At the LDA level, C7H3ClN2O2 (space group P-1, #2) (under biaxial strain of +2.25% in the (001) plane, other dimensions fixed) shows a calculated energy gap of 2.59 eV. According to r²SCAN, TaWGe2Si2 (space group C2/m, #12) (at 2.5 GPa) has a calculated energy gap of 0.00 eV. At the HSE06 level, Ga2AlN2P (space group P3m1, #156) (at 20 GPa) shows a calculated energy gap of 0.00 eV. At the mBEEF level, HfMoNiGa5 (space group Pmm2) shows a calculated energy gap of 0.00 eV. According to HSE06, Fe6BSi2 (space group P-62m, #189) has a calculated energy gap of 0.00 eV. According to HSE06, K4AuCuAsP (space group Cm) (at 3 GPa) has a calculated energy gap of 1.72 eV. According to PBEsol, RhAg3Cu4 (space group P2/m) has a calculated energy gap of 0.00 eV. According to PBE0-1/3, Sc3O4Br (space group P4/mmm) (on the lattice of Lu3O4Br) has a calculated energy gap of 5.03 eV. According to evGW0@r2SCAN, Na2MgCdF6 (space group R3, #146) has a calculated energy gap of 8.97 eV. At the HSEsol level, SOI2 (space group P2_1/m, #11) shows a calculated energy gap of 1.76 eV. According to r²SCAN, Hg2SSe (space group Pmmn, #59) has a calculated energy gap of 0.00 eV. According to r2SCAN+rVV10, TaRu (space group Cmcm, #63) (same cell size and shape as TaCu) has a calculated energy gap of 0.00 eV. According to TASK, LaLuAl2O6 (space group P4/mmm, #123) has a calculated energy gap of 4.62 eV. At the HSE06 level, Sr2UP2O10 (space group C2/m, #12) shows a calculated energy gap of 4.37 eV. At the GLLB-SC level, LiIn5S4Se4 (space group P-42m, #111) (+2% uniaxial strain parallel to [110]) shows a calculated energy gap of 2.30 eV. At the r2SCAN+D3(BJ) level, TaSe2 (space group P-6m2, #187) (under biaxial strain of +4.5% in the (0001) plane, other dimensions fixed) shows a calculated energy gap of 0.00 eV. Measurements on unstrained TaSe2 (phase not stated) find a band gap of 0 eV (a metal, no gap).